Calculated properties

r2SCAN on r2SCAN+rVV10 geometries predicts that a surface Mo atom (bonded to 10 Mo, and to 2 C of the adsorbate; 0.1 Å above the adsorbate-free surface's top heavy atom; one of 2 alike) beside intact adsorbed Pt(MeCp)Me3 on clean Mo(110) surface (adsorbed at a surface density of 0.89 × 10¹⁴ per cm²) (remark: partly dissociated, with a bond stretched by over 18%) has a ground-state q_Bader(Mo) of 0.20 e, a Bader charge on core-ionised Mo, counting the hole's positive charge of -0.26 e and a difference between the highest and lowest initial-state Mo 3d5/2 shifts of like atoms of 0.05 eV.